Simulation summary

F-43m SiGe with [O_Ge] = 1.5×10²¹ cm⁻³ (6.25% of Ge sites), ordered alloy, periodic array of neutral dopants, at the undoped r2SCAN lattice, site symmetry mm2, no spin-orbit coupling
functional: DFT-r2SCAN
remark: not checked against measurements; the host is distorted throughout the cell; its carriers are neither clearly free nor bound; the valence band edge is ill-defined
calculated mean energy of the in-gap impurity band above the valence band maximum: 0.46 eV
calculated lower edge of the in-gap impurity band relative to the VBM: 0.17 eV
calculated top of the impurity band in the band gap, measured from the valence band maximum: 0.91 eV
electron filling of the in-gap dopant band: 0.0 %
O contribution to the impurity band in the band gap: 2 %
in-gap IB weight on the NN atoms of O: 40 %

hexagonal La2O3 (P-3m1), Al on La's site next to N on O's site, charge 0, spin 1/2, on the O site with 6 La at a mean 2.73 Å, about Cs symmetry, nucleus: La with 6 O at 2.36 to 2.85 Å and 1 N at 2.75 Å, 2.75 Å from the atom with the most spin, mean of 2 alike
functional: DD-PBE0 on HSE06 geometries
remark: this charge is never the stable one
net spin within the atom's Voronoi cell: -0.003 electrons

amorphous Al2O3 on amorphous In3GaZn2O8, O atom (bonded to 3 Al at 1.79 to 1.94 Å; 4.3 Å from the defect's centre; 4.4 Å into the amorphous Al2O3 from the other interface) at an O vacancy (charge +2; 3.3 Å into the amorphous Al2O3 from the interface) in a stack
functional: HSE06 ΔSCF
remark: atoms' shifts narrowly missed their lab check; one small model of the interface; includes a wider rearrangement of the stack
oxygen 1s binding energy minus its average over the interior of the amorphous Al2O3 lacking the defect: 0.98 eV

GaSb (F-43m) with Si on 6.25% of the Ga sites (1.1×10²¹ cm⁻³), periodic array of neutral dopants, at the undoped r2SCAN+rVV10 lattice, no spin-orbit coupling
functional: TASK on r2SCAN geometries
remark: not checked against measurements; the sampled k-points may miss some valleys
Fermi level relative to the conduction band minimum of the undoped host at the same electron concentration with a jellium background: 0.682 eV